First-principles data

SevenNet-l3i5 (machine-learned potential) gives Pb at the In position (PbIn) in TlSe-type InGaTe2 (on 1 of 8 sublattice sites) a substitution energy of 0.03 eV.
HSE06 gives the (010) surface of ZrPdIn2 [Cmcm] (film 10.4 angstroms in thickness) (remark: doubtful: it includes the strain energy of another functional's geometry) a surface energy of 1.19 J/m².
optB88-vdW predicts that Sc at the Nb position (ScNb) in 2H-NbSe2 (12.5% Sc doping) (remark: doubtful: the cells may differ in a second way, such as a distortion that only some of them made, so their differences needn't come from the stated change) has a density of states within about 0.4 eV of the Fermi level of 0.607 states/eV per atom.
PBEsol gives a neutral W antisite on the Mo site (WMo) in W2MoGe2Si4 [I4mm] (supercell of 36 atoms) a density of states within about 0.4 eV of the Fermi level of 0.177 states/eV per atom.
r2SCAN+SOC gives Si substituting for Ga in BaSrPd2Ga2 [P-3m1] (1 in 8) a density of states within about 0.4 eV of the Fermi level of 0.710 states/eV per atom.
PET-OMat-S (machine-learned potential) predicts that Ca3Hf2TaN6 [C2/m] has a shear modulus (Hill average) of 132.9 GPa, a Young's modulus (Hill average) of 318.4 GPa, a Poisson's ratio (Hill average) of 0.198, a longitudinal speed of sound in a polycrystal of 6.630 km/s, a transverse speed of sound in a polycrystal of 4.068 km/s and an elastic Debye temperature of 571.6 K.
optB88-vdW gives a neutral Al antisite on the Au site (AlAu) (4-fold site) in LaAu4ZnAl2 [R-3m] (supercell of 32 atoms) a density of states within about 0.4 eV of the Fermi level of 0.397 states/eV per atom.
r2SCAN gives P at the S position (PS) (site 2 of 3) in Zn5S3Se2 [R3m] (16.7% P doping) a lattice constant a of 3.871 Å, a lattice constant c of 48.15 Å, a mean distance from the doped site to its 4 nearest neighbours of 2.369 Å and a change in volume per atom of 0.169 %.
HSE06 gives a neutral Sn antisite on the Ge site (SnGe) in Sn3GeSi2 [I-4m2] (supercell of 30 atoms) a computed widest gap near the Fermi level of 0.861 eV and a computed gap between filled and empty levels of 0.861 eV.
PBEsol predicts that Sc4SbTe3 [I4/mmm] has a formation energy of -1.14 eV per atom.
r2SCAN predicts that the (11-20) surface of RhCoPt2 [R-3m] (film 5.4 angstroms in thickness) (remark: doubtful) has a work function of 4.91 eV.
r2SCAN gives Cl substituting for Se (14-fold site) in La4N2Se3 [C2/c] (1 in 12) a lattice constant a of 13.39 Å, a lattice constant b of 10.39 Å, a lattice constant c of 6.587 Å, a mean distance from the doped site to its 14 nearest neighbours of 3.455 Å and a change in volume per atom of -0.512 %.
r2SCAN gives TiCoIr [Imma] a density of states within about 0.4 eV of the Fermi level of 1.304 states/eV per atom.
HSE06 predicts that TiVO4 [Pmc21] has a formation energy of -2.91 eV per atom.
PBEsol predicts that Ru substituting for Co in EuCo2P2 [I4/mmm] (1 in 10) has a lattice constant a of 3.817 Å, a lattice constant c of 9.751 Å, a mean distance from the doped site to its 4 nearest neighbours of 2.293 Å and a change in volume per atom of 1.523 %.
r2SCAN+rVV10 gives the (010) surface of Na2CrF4 [P21/c] (film 4.7 angstroms in thickness) an ionization potential of 3.36 eV.